Computed values

Cu_{Sn} in ilmenite cadmium metastannate [R-3] (1 in 8) was studied in DFT-HSE06, where its calculated widest gap near the Fermi level equals 1.763 eV, its calculated gap between filled and empty levels equals 0.000 eV, its net spin moment of the cell equals 1 μB and its largest spin moment on one atom equals 0.823 μB. Experimentally, undoped CdSnO3 (ilmenite, R-3) has a band gap of 3.07 eV.